- alpha-quartz SiO2 in P3_221, nearest-neighbor Ga_Si–Li_i pair, ground-state configuration in each charge state: HSEsol (remark: not checked against measurements) defect relaxation volume for q = 0 16.0 Å³, rate of change of formation energy with (001) in-plane biaxial tensile strain at charge 0 -76 meV/%, lowest slope of formation energy vs. tensile strain among defect orientations, uniaxial stress along [100], charge 0 -46 meV/%, dE_f/dε for uniaxial stress ∥ [100] (ε > 0 in tension, q = 0, max. over orientations) -10 meV/%
- fcc Ag, nearest-neighbor Mo_Ag–Vac_Ag pair, in the energetically most favorable arrangement on its migration route: RPBE (remark: a rival form or path lies close; the same calculation in PBEsol missed its lab check) relaxation volume -4.2 Å³
- Ta2C in P-3m1, oxygen diffusing interstitially, highest-energy transition state of (001) in-plane migration, O with 3 Ta and 1 C neighbors: DFT-r2SCAN (remark: rough, from a coarse k-mesh) relaxation volume 8.1 Å³
- cubic Sc2O3, nearest-neighbor N_O–Zr_Sc pair, ground-state configuration in each charge state: DFT-HSE06 (remark: not checked against measurements) ΔV_rel (q = -2, E_F = E_V) 9.8 Å³, relaxation volume for q = -2, E_F at the CBM 7.2 Å³, min. slope of formation energy vs. (001) biaxial tensile strain across orientational variants of the defect, q = -2, E_F = VBM -127 meV/%, largest (most positive) strain derivative of the formation energy among defect orientations, (001) biaxial tension, charge state -2, Fermi level at the valence band maximum -124 meV/%, minimum ∂E_form/∂ε over orientations, uniaxial tension along [110] with lateral relaxation, charge state -2, Fermi level at E_v -82 meV/%, formation energy change per unit tensile strain under [110] uniaxial stress, highest value over orientations, q = -2, E_F at the valence band maximum -13 meV/%
- wurtzite ZnO in P6_3mc, nearest-neighbor Na_Zn–Na_Zn pair, ground-state configuration in each charge state: DFT-HSE06 (remark: the pair may not be bound; not checked against measurements) ΔV_rel (q = -2, E_F = E_V) 10.6 Å³, relaxation volume for q = -2, E_F at the CBM 5.4 Å³, formation energy shift per percent of tensile biaxial (001) strain, q = -2, at E_F = E_V -118 meV/%, minimum ∂E_form/∂ε over orientations, uniaxial tension along [100] with lateral relaxation, charge state -2, Fermi level at E_v -34 meV/%, formation energy change per unit tensile strain under [100] uniaxial stress, highest value over orientations, q = -2, E_F at the valence band maximum -33 meV/%
- wurtzite GaN in P63mc, As on N's site next to Zn on Ga's site, in its lowest form at each charge: DFT-r2SCAN (remark: the spin is unsure; not checked against measurements) ΔV_rel (q = +1, E_F = E_V) 16.7 Å³, relaxation volume for q = +1, E_F at the CBM 22.4 Å³, formation energy shift per percent of tensile biaxial (001) strain, q = +1, at E_F = E_V -270 meV/%, minimum ∂E_form/∂ε over orientations, uniaxial tension along [100] with lateral relaxation, charge state +1, Fermi level at E_v -151 meV/%, formation energy change per unit tensile strain under [100] uniaxial stress, highest value over orientations, q = +1, E_F at the valence band maximum -61 meV/%
- zinc-blende InP in F-43m, Tc on In's site, in its lowest form at each charge: DFT-r2SCAN ΔV_rel (q = +1, E_F = E_V) -12.3 Å³, relaxation volume for q = +1, E_F at the CBM 1.4 Å³, formation energy shift per percent of tensile biaxial (001) strain, q = +1, at E_F = E_V 48 meV/%, linear coefficient of E_f(ε) for uniaxial stress in the [110] direction, ε > 0 in tension, charge state +1, ε_F at the VBM 24 meV/%
- diamond cubic Si in Fd-3m, nearest-neighbor Bi_Si–Si_i pair, ground-state configuration in each charge state: DFT-r2SCAN ΔV_rel (q = -1, E_F = E_V) 25.1 Å³, relaxation volume for q = -1, E_F at the CBM 27.9 Å³, min. slope of formation energy vs. (001) biaxial tensile strain across orientational variants of the defect, q = -1, E_F = VBM -329 meV/%, largest (most positive) strain derivative of the formation energy among defect orientations, (001) biaxial tension, charge state -1, Fermi level at the valence band maximum 82 meV/%, minimum ∂E_form/∂ε over orientations, uniaxial tension along [110] with lateral relaxation, charge state -1, Fermi level at E_v -189 meV/%, formation energy change per unit tensile strain under [110] uniaxial stress, highest value over orientations, q = -1, E_F at the valence band maximum 41 meV/%
- sphalerite ZnSe, Vac_Se, ground-state configuration in each charge state: DD-r2SCAN (remark: not checked against measurements) ΔV_rel (q = +2, E_F = E_V) 23.7 Å³, relaxation volume for q = +2, E_F at the CBM 46.1 Å³, formation energy shift per percent of tensile biaxial (001) strain, q = +2, at E_F = E_V -81 meV/%, linear coefficient of E_f(ε) for uniaxial stress in the [110] direction, ε > 0 in tension, charge state +2, ε_F at the VBM -41 meV/%
- sapphire (Al2O3), Pb_Al, ground-state configuration in each charge state: DD-r2SCAN (remark: not checked against measurements) ΔV_rel (q = +1, E_F = E_V) 12.1 Å³, relaxation volume for q = +1, E_F at the CBM 20.2 Å³, formation energy shift per percent of tensile biaxial (001) strain, q = +1, at E_F = E_V -286 meV/%, linear coefficient of E_f(ε) for uniaxial stress in the [100] direction, ε > 0 in tension, charge state +1, ε_F at the VBM -101 meV/%
- bixbyite In2O3 in Ia-3, Zr on In's site next to interstitial O, in its lowest form at each charge: DFT-HSE06 (remark: not checked against measurements) ΔV_rel (q = +1, E_F = E_V) 7.1 Å³, relaxation volume for q = +1, E_F at the CBM 13.1 Å³, min. slope of formation energy vs. (001) biaxial tensile strain across orientational variants of the defect, q = +1, E_F = VBM -96 meV/%, largest (most positive) strain derivative of the formation energy among defect orientations, (001) biaxial tension, charge state +1, Fermi level at the valence band maximum -51 meV/%, minimum ∂E_form/∂ε over orientations, uniaxial tension along [110] with lateral relaxation, charge state +1, Fermi level at E_v -54 meV/%, formation energy change per unit tensile strain under [110] uniaxial stress, highest value over orientations, q = +1, E_F at the valence band maximum -8 meV/%
- baddeleyite-type HfO2, nearest-neighbor Ba_Hf–Vac_O pair, ground-state configuration in each charge state: DFT-HSE06 (remark: not checked against measurements) defect relaxation volume for q = 0 9.3 Å³, rate of change of formation energy with (001) in-plane biaxial tensile strain at charge 0 -212 meV/%, ∂E_form/∂ε for [100] uniaxial loading with free lateral relaxation, tensile strain positive, charge 0 -13 meV/%
- wurtzite AlN, nearest-neighbor Mg_Al–S_N pair, ground-state configuration in each charge state: DD-r2SCAN (remark: not checked against measurements) ΔV_rel (q = +1, E_F = E_V) 16.3 Å³, relaxation volume for q = +1, E_F at the CBM 23.3 Å³, formation energy shift per percent of tensile biaxial (001) strain, q = +1, at E_F = E_V -309 meV/%, minimum ∂E_form/∂ε over orientations, uniaxial tension along [100] with lateral relaxation, charge state +1, Fermi level at E_v -122 meV/%, formation energy change per unit tensile strain under [100] uniaxial stress, highest value over orientations, q = +1, E_F at the valence band maximum -104 meV/%
- Fe in Im-3m, chlorine diffusing interstitially, ferromagnetic, highest transition state on the 3D diffusion path, Cl with 6 Fe neighbors: RPBE (remark: rough, from a coarse k-mesh) relaxation volume 25.1 Å³
- monoclinic Ga2O3, nearest-neighbor Be_Ga–Vac_O pair, ground-state configuration in each charge state: DFT-r2SCAN (remark: not checked against measurements) ΔV_rel (q = -1, E_F = E_V) -2.6 Å³, relaxation volume for q = -1, E_F at the CBM -9.8 Å³, formation energy shift per percent of tensile biaxial (001) strain, q = -1, at E_F = E_V 81 meV/%, linear coefficient of E_f(ε) for uniaxial stress in the [100] direction, ε > 0 in tension, charge state -1, ε_F at the VBM -73 meV/%
- HfZrO4 in Pc, nearest-neighbor La_Zr–Y_Zr pair, ordered alloy, ground-state structure in each charge state: DFT-HSE06 (remark: the pair may not be bound; not checked against measurements) ΔV_rel (q = -2, E_F = E_V) 21.4 Å³, relaxation volume for q = -2, E_F at the CBM 17.9 Å³, formation energy shift per percent of tensile biaxial (001) strain, q = -2, at E_F = E_V -360 meV/%, linear coefficient of E_f(ε) for uniaxial stress in the [100] direction, ε > 0 in tension, charge state -2, ε_F at the VBM -51 meV/%